Computed values

Crystal	Space group	Method	Result
La2AuTe	No. 63	r2SCAN+rVV10	average Bader volume of La 24.3 Å³; average Bader volume of Au 33.5 Å³; average Bader volume of Te 40.7 Å³
cubic Laves phase HoIr$_2$	-	r2SCAN	average Bader volume of Ho 14.6 Å³; average Bader volume of Ir 19.2 Å³